Q: What does PBEsol ΔSCF on r2SCAN+rVV10 geometries give for a surface Hf atom (bonded to 5 O and 2 F, and to N of the adsorbate; 1.3 Å below the adsorbate-free surface's top heavy atom) beside intact adsorbed N2H4 on fluorinated monoclinic HfO2(001), with 7.6 bridging F per nm² (coverage 0.95 per nm²) (remark: its lab check passed, but had no case like this; one of several forms of this termination; the surface is metastable, as it has a lower form; its calibration, in a metal, may not carry over; less sure for a transition metal in a compound)?
A: The BE(Hf 4f7/2) relative to E_vac of the surface prior to adsorption (single-line experimental calibration) is 22.53 eV.